First-principles data

When the gold indium gallium oxide Au₂InGaO₄ (space group #187) is calculated with GGA-PBEsol, the bulk modulus is 150 GPa.
When Mg₂Ag₂Ga₂SeS₅ (space group #1) is calculated with PET-OMat-S (machine-learned potential), the bulk modulus is 54 GPa.
When the lanthanum gallium indium oxide LaGaIn₂O₆ (space group #148) is calculated with optPBE-vdW, the bulk modulus is 118 GPa.
When MgYSn2 (space group I4/mmm) is calculated with GGA-PBEsol, the bulk modulus is 61 GPa.